{"compound": "layered hexagonal phase of AlN containing beryllium at 12.5% and germanium at 12.5% of the cation sites, constrained to stay flat", "system": "no applied stress, one SQS realization with cell contents Al36Be6Ge6N48", "method": "HSE06 on r²SCAN+rVV10 geometries", "remark": "not checked against measurements", "valence band offset relative to the wurtzite phase (anion-aligned) [eV]": 1.12, "conduction band minimum relative to that of the wurtzite phase, anion-aligned [eV]": 0.07}
{"compound": "Be-Sn codoped zincblende AlN with 16.7% and 16.7% of the cations replaced, respectively", "system": "no applied stress, one SQS realization with cell contents Al32Be8Sn8N48", "method": "HSE06 on r²SCAN+rVV10 geometries", "remark": "not checked against measurements", "valence band offset relative to the wurtzite phase (anion-aligned) [eV]": -0.31, "conduction band minimum relative to that of the wurtzite phase, anion-aligned [eV]": 0.05}
{"compound": "layered hexagonal phase of AlN containing indium at 4.17% and lutetium at 4.17% of the cation sites, constrained to stay flat", "system": "no applied stress, one SQS realization with cell contents Al44In2Lu2N48", "method": "HSE06 on r²SCAN+rVV10 geometries", "remark": "not checked against measurements", "valence band offset relative to the wurtzite phase (anion-aligned) [eV]": 1.17, "conduction band minimum relative to that of the wurtzite phase, anion-aligned [eV]": 0.27}
{"compound": "Ge-doped zinc-blende ZnO (2.08% of cation sites) with 2.08% compensating cation vacancies", "system": "no applied stress, one SQS realization with cell contents Zn46GeO48", "method": "HSE06 on r²SCAN+rVV10 geometries", "remark": "not checked against measurements", "valence band offset relative to the wurtzite phase (anion-aligned) [eV]": 0.06, "conduction band minimum relative to that of the wurtzite phase, anion-aligned [eV]": -0.11}
{"compound": "layered hexagonal polymorph of Al0.67Sc0.33N (kept unbuckled) containing 2.08% hafnium in its cation sublattice and 2.08% carbon in its anion sublattice", "system": "no applied stress, one SQS realization with cell contents Al31Sc16HfCN47", "method": "HSE06 on r²SCAN+rVV10 geometries", "remark": "not checked against measurements", "valence band offset relative to the wurtzite phase (anion-aligned) [eV]": 0.87, "conduction band minimum relative to that of the wurtzite phase, anion-aligned [eV]": -0.59}
{"compound": "layered hexagonal phase of GaN containing lithium at 4.17% and niobium at 4.17% of the cation sites, constrained to stay flat", "system": "no applied stress, one SQS realization with cell contents Ga44Li2Nb2N48", "method": "HSE06 on r²SCAN+rVV10 geometries", "remark": "not checked against measurements", "valence band offset relative to the wurtzite phase (anion-aligned) [eV]": 0.46, "conduction band minimum relative to that of the wurtzite phase, anion-aligned [eV]": 0.00}
{"compound": "zinc blende AlN with P on 2.08% of the anion sites", "system": "stress-free, Al48PN47 cell", "method": "HSE06 on r²SCAN+rVV10 geometries", "remark": "not checked against measurements", "valence band offset relative to the wurtzite phase (anion-aligned) [eV]": -0.13, "conduction band minimum relative to that of the wurtzite phase, anion-aligned [eV]": -1.35}
{"compound": "Zn-W codoped zincblende GaN with 12.5% and 4.17% of the cations replaced, respectively", "system": "no applied stress, one SQS realization with cell contents Ga40Zn6W2N48", "method": "HSE06 on r²SCAN+rVV10 geometries", "remark": "not checked against measurements", "valence band offset relative to the wurtzite phase (anion-aligned) [eV]": 0.02, "conduction band minimum relative to that of the wurtzite phase, anion-aligned [eV]": -0.15}
{"compound": "calcium- and oxygen-doped cubic rocksalt Al0.75Sc0.25N (4.17% of cation sites and 4.17% of anion sites, respectively)", "system": "no applied stress, one SQS realization with cell contents Al34Sc12Ca2N46O2", "method": "HSE06 on r²SCAN+rVV10 geometries", "remark": "not checked against measurements", "valence band offset relative to the wurtzite phase (anion-aligned) [eV]": 0.67, "conduction band minimum relative to that of the wurtzite phase, anion-aligned [eV]": -0.77}
{"compound": "zb-Al0.67Sc0.33N supercell whose cation sublattice is 2.08% zinc and whose anion sublattice is 2.08% oxygen", "system": "no applied stress, one SQS realization with cell contents Al31Sc16ZnN47O", "method": "HSE06 on r²SCAN+rVV10 geometries", "remark": "not checked against measurements", "valence band offset relative to the wurtzite phase (anion-aligned) [eV]": -0.16, "conduction band minimum relative to that of the wurtzite phase, anion-aligned [eV]": -0.74}